Ru substituting for Ni at the Σ5 (310)[001] symmetric tilt grain boundary in CsCl-type NiAl, 3.86 solute atoms per nm² | PBEsol + Landauer transport (remark: the same calculation in r2SCAN missed its lab check on pure metals' clean boundaries; may not be converged) | specific resistance added to the clean boundary's 0.065 fΩ m² | specific resistance 0.621 fΩ m² | mean electron reflection probability 38.5 % | Landauer conductance per area 0.6197 ×10¹⁵ S/m²